We ran r2SCAN on an O vacancy with added F near the interface of amorphous Al2O3 on amorphous SiO2 (0.5 Å into the amorphous SiO2 from interface 1) (remark: one site in one model; includes a wider rearrangement of the stack; the same calculation in HSE06 missed its lab check) and found that its Fermi level above the amorphous Al2O3 VBM at which charge states +1 and -1 have equal formation energy is 3.40 eV.